At the PET-OMat-S (machine-learned potential) level, BaMgAu2Zn (space group C2) shows a bulk modulus of 47 GPa.

At the rigid-ion Morse (force field) level, ZnSiO3 (space group R32) shows an elastic constant C44 of 44.20 GPa, a Poisson's ratio (Hill average) of 0.349, a longitudinal speed of sound in a polycrystal of 7.784 km/s, a transverse speed of sound in a polycrystal of 3.747 km/s and an elastic Debye temperature of 603.9 K.

At the r²SCAN+SOC level, PtAl4Ga (space group P4/mmm) shows a formation energy of -0.54 eV/atom.

At the DFT-PBEsol level, HfVO4 (space group I41md) (uniaxial [100] strain of +1.5%, laterally clamped) shows a density of states within about 0.4 eV of the Fermi level of 0.364 states/eV per atom, a spin polarisation near the Fermi level of 94.36 %, a largest spin moment on one atom of 1.001 μB, an energy relative to the unstrained cell of 3.137 meV/atom and a uniaxial stress, positive in tension of 6.405 GPa.

According to DFT-PBEsol, V3Mo2Cr4 (space group P-3m1) (external pressure of 5 GPa) has a density of states within about 0.2 eV of the Fermi level of 0.551 states/eV per atom.

According to SCAN, TiAg (space group Pm-3m) (on the lattice of TiCo) has a calculated band gap of 0.00 eV.

At the rigid-ion Morse (force field) level, rutile-type ZrO2 shows an energy relative to the Pbcn structure of -18.10 meV/atom.

According to DFT (LDA), CoAl3 (space group P63/mmc) has a volume of 13.4 Å³/atom.

According to DFT-PBEsol, LiCa4TaNb2O12 (space group I4/mmm) has a mean electron effective mass of 0.70 m_e.

At the LAK level, Mg6SnO8 (space group Fm-3m) (-0.75% biaxial strain in the (001) plane) shows a mean electron effective mass of 0.36 m_e.

At the DFT-HSE06 level, Ba3HfTi2O9 (space group Amm2) (-2.25% equibiaxial strain in (010), other strain components zero) shows a calculated smallest direct gap of 4.062 eV.

According to DFT-HSE06, Y3Ru2Zn4 (space group C2/m) has a volume of 19.6 Å³/atom.

According to r²SCAN-L, La3Pt2O7 (space group I4/mmm) has a calculated band gap of 0.00 eV.

According to GFN1-xTB (tight binding), NbMo3S2Se6 (space group P-6m2) (remark: doubtful: it relaxed to a cell whose proportions differ from the given one's by over 8%) has a calculated band gap of 0.00 eV.

At the TM level, CuAuInSn2 (space group P3m1) shows a formation energy of -0.01 eV/atom.

At the DFT-r2SCAN level, ZrSi3C4 (space group Amm2) (on the lattice of TiSi3C4) shows a bulk modulus of 248 GPa.

According to DFT-HSE06, Pb3Sn2CdTe6 (space group C2/m) has a calculated band gap of 0.41 eV.

At the DFT-PBEsol level, ZrPd2PtSi4 (space group Pm) shows a volume of 15.3 Å³/atom.

At the DFT (LDA) level, FeWS2Se2 (space group C2/m) shows a density of states within about 0.2 eV of the Fermi level of 0.724 states/eV per atom, a spin polarisation near the Fermi level of -19.18 % and a largest spin moment on one atom of 1.993 μB.

According to r²SCAN+rVV10, Co3NiGe4 (space group C2/m) has a density of states within about 0.2 eV of the Fermi level of 0.442 states/eV per atom.

According to PBEsol+DMFT, CrAg3Te4 (space group P-43m) has a largest lasting moment of a d shell in the paramagnet of 2.189 μB and a largest instantaneous moment of a d shell of 2.878 μB.

At the DFT-PBEsol level, Sc4AsSb2Bi (space group P2/m) shows a formation energy of -0.99 eV/atom.

According to DFT-PBEsol, BaCaCdP2 (space group Cmc21) (at the lattice parameters of BaCaZnP2) has a hole mass (harmonic mean over directions) of 0.306 m_e.

At the DFT-PBEsol level, Co2Fe2Ni3 (space group Cm) shows a net magnetic moment of 1.46 μB/atom.